zinc blende GaAs (F-43m), uniaxial [111] strain of -1% / vdW-DF-cx / strain energy: 0.894 meV/atom / uniaxial stress σ (positive in tension): -1.178 GPa
Ba<sub>3</sub>ZrHf<sub>2</sub>O<sub>9</sub> (barium zirconium hafnium oxide) (P4/mmm), +1% (001) biaxial strain, out-of-plane dimension fixed / PET-OMat-S (machine-learned potential) / strain energy: 3.487 meV/atom / mean in-plane stress (negative in compression): 3.620 GPa
SnSi4C5 (P3m1), +2.25% shear strain between [1-100] and [11-20] / PET-OMAD-S (machine-learned potential) / strain energy: 2.714 meV/atom / shear component of the stress tensor: 3.378 GPa
Mn-Sn compound MnSn<sub>2</sub> (I4/mcm), uniaxial [100] strain of +1% / PET-OMat-S (machine-learned potential) / strain energy: 0.818 meV/atom / uniaxial stress σ (positive in tension): 1.292 GPa
InGaAlSb<sub>3</sub> (indium gallium aluminum antimonide) (P3m1), uniaxial [1-100] strain of +0.75% / HSE06 (remark: doubtful: it includes the strain energy of another functional's geometry) / strain energy: 0.040 meV/atom
Bi<sub>2</sub>Sb<sub>2</sub>S<sub>3</sub>Te<sub>3</sub> (R3m), +3% (001) biaxial strain, out-of-plane dimension fixed / SevenNet-0+D3(BJ) (machine-learned potential) / strain energy: 15.54 meV/atom / mean in-plane stress (negative in compression): 2.724 GPa
SnGeSe<sub>2</sub> (R-3m), biaxial ε<sub>∥</sub> = -1.5%, (11-20) plane / PET-OMat-S (machine-learned potential) / strain energy: 3.229 meV/atom / mean in-plane stress (negative in compression): -1.403 GPa
InAlN<sub>2</sub> (indium aluminum nitride) (P3m1), biaxial ε<sub>∥</sub> = +2%, (10-10) plane / PBE+D3 / strain energy: 9.493 meV/atom / mean in-plane stress (negative in compression): 5.943 GPa
SnSiGe<sub>2</sub> (Pm), [001]–[010] shear strain: +3% / SevenNet-l3i5 (machine-learned potential) / strain energy: 1.707 meV/atom / shear component of the stress tensor: 0.721 GPa
MgCd<sub>2</sub>ZnTe<sub>4</sub> (magnesium cadmium zinc telluride) (I-4), biaxial ε<sub>∥</sub> = +0.5%, (001) plane / PET-OMat-S (machine-learned potential) / strain energy: 0.201 meV/atom / mean in-plane stress (negative in compression): 0.194 GPa
B<sub>4</sub>P<sub>2</sub>AsSb (Pmm2), uniaxial [001] strain of +1% / LDA / strain energy: 1.032 meV/atom / uniaxial stress σ (positive in tension): 2.648 GPa
hexagonal Laves phase TiFe<sub>2</sub>, biaxial ε<sub>∥</sub> = -1.6%, (0001) plane / PET-OMat-S (machine-learned potential) / strain energy: 4.786 meV/atom / mean in-plane stress (negative in compression): -3.829 GPa